Simulation summary

## TiV14W (space group Cmmm)
r2SCAN meta-GGA results
3d-projected electron count per Ti site in the occupied bands: 3.0
centre of gravity of the occupied Ti 3d states with respect to the Fermi energy: -1.51 eV
3d-projected electron count per V site in the occupied bands: 4.0
centre of gravity of the occupied V 3d states with respect to the Fermi energy: -1.36 eV
5d-projected electron count per W site in the occupied bands: 5.2
centre of gravity of the occupied W 5d states with respect to the Fermi energy: -2.14 eV

## KPbYCl6 (space group P-31c)
r²SCAN+rVV10 results
energy above the ground-state hull: 44 meV/atom
cohesive energy of the solid: 3.99 eV/atom
volumetric mass density: 3.19 g/cm³
E_form (SOC): -2.154 eV/atom